Simulation summary

The (0 1 0) face of Hg2ZnSeTe2 (space group Cm) (8.8 Å thin film) was studied in GGA-PBEsol, where its surface formation energy equals 0.21 J m-2.
Within r²SCAN, the (1 0 0) face of Sr2IrO3 (space group Immm) (5.5 Å thin film) is found to have a surface formation energy of 1.45 J m-2.
The (11-20) face of Sc4RhInGa2 (space group R-3m) (4.7 Å thin film) was studied in r²SCAN, where its surface formation energy equals 1.12 J m-2.
Within GGA-PBEsol, the (1 0 1) face of RuRh2Ga3 (space group P4/mmm) (8.5 Å thin film) is found to have a surface formation energy of 2.29 J m-2.